r²SCAN on HSE06 geometries gives a complex of Ta at the Hf position and Mg at the Hf position in ferroelectric orthorhombic HfO₂ (charge 0, spin 1/2, about C1 symmetry, nucleus: O with 2 Hf at 1.99 to 2.08 Å and 1 Mg at 2.14 Å, 2.66 Å from the atom with the most spin) (remark: this charge is never the stable one; the electron may be partly the host's own) a ¹⁷O quadrupole coupling constant of -0.95 MHz and an atomic spin population (Voronoi partitioning) of 0.060 electrons.